First-principles data

When a (01-12)-oriented surface of calcium manganese fluoride (CaMnF₆) (space group R-3) (terminated by F over 2 F, from the bulk band edges) is calculated with DFT-HSE06, the electron affinity χ is 5.5 eV.
When a (001)-oriented surface of LiYSiO₄ (space group P2₁/c) (terminated by half a layer of O over O, from the bulk band edges) is calculated with DFT-r2SCAN, the electron affinity χ is 1.9 eV.
We ran DFT-HSE06 on a (001)-oriented surface of strontium yttrium aluminum oxide (Sr₆Y₂Al₄O₁₅) (space group C2) (terminated by Sr over O, from the bulk band edges) and found that its electron affinity χ is -0.2 eV.
When a (10-1)-oriented surface of Ca₂CoSbO₆ (space group P2₁/c) (terminated by 2 O over O, from the bulk band edges) is calculated with r²SCAN+U, the electron affinity χ is 4.6 eV.
We ran r²SCAN+rVV10 on a (101)-oriented surface of AgC₅O₃NH₄S (space group C2) (terminated by O over H, from the bulk band edges) and found that its electron affinity χ is 3.5 eV.
When a (100)-oriented surface of La-Ni-Bi compound LaNiBi (space group F-43m) (terminated by LaBi over Ni, from the bulk band edges) is calculated with DFT-r2SCAN, the electron affinity χ is 2.8 eV.
We ran DFT-HSE06 on a (11-20)-oriented surface of Y₃CuSiS₇ (space group P6₃) (terminated by Y (out of YS) over Y, S (out of YS) and S, from the bulk band edges) and found that its electron affinity χ is 1.9 eV.
We ran DFT-r2SCAN on a (11-1)-oriented surface of gadolinium copper oxide (GdCu₂O₄) (space group C2/c) (terminated by O over O and 3 Cu, from the bulk band edges) and found that its electron affinity χ is 6.4 eV.
When a (001)-oriented surface of barium chromium nitride (Ba₅CrN₅) (space group C2/m) (terminated by Ba over N, from the bulk band edges) is calculated with DFT-HSE06, the electron affinity χ is 2.2 eV.
We ran DFT-HSE06 on the (011) surface of NaHSeO4 (space group P21/c) (ending in O over O and O, from the bulk band edges) and found that its electron affinity χ is 3.3 eV.
We ran DFT-HSE06 on a (210)-oriented surface of SnGeO₃ (space group P2₁/c) (terminated by 2 O over Sn₂Ge₂, from the bulk band edges) and found that its electron affinity χ is 3.1 eV.
We ran DFT-r2SCAN on a (001)-oriented surface of monoclinic GaAlO₃ (terminated by O over Al, from the bulk band edges) and found that its electron affinity χ is 4.5 eV.